DFT results

| Crystal | Symmetry | System | Method | Remark | Result |
|---|---|---|---|---|---|
| Ta | Im-3m, cubic | migration of the helium interstitial | PBEsol + harmonic transition-state theory on rescaled r2SCAN geometries and vibrations | not checked against measurements; rough, as the barrier is comparable to kT | log10 of the diffusion coefficient in m²/s at 100 °C -8.5; log10 of the diffusion coefficient in m²/s at 400 °C -7.9; log10 of the diffusion coefficient in m²/s at 800 °C -7.6; Arrhenius activation energy Ea of diffusion at 400 °C 0.10 eV; log10 of the diffusion pre-exponential factor D0 (m²/s) at 400 °C -7.1 |
| SiC | P6_3mc, hexagonal | Si-site In at the Si-core 90° partial (Shockley type, basal plane), 4H polytype, Burgers vector 1/3⟨1-100⟩, line along ⟨11-20⟩, glide plane (0001), core structure: glide set, with the single-period reconstruction, one defect per 12.3 Å of line | r2SCAN meta-GGA | - | In nearest-neighbour distance at the dislocation core (q = -1) 2.16 Å; Löwdin atomic charge of In at the dislocation core (defect charge state -1) 0.68 e; distance of the lowest-energy site from the dislocation core centre, charge state -1 2.4 Å; excess Voronoi volume, in the undecorated dislocation core, of the lowest-energy site for defect charge -1 6.2 % |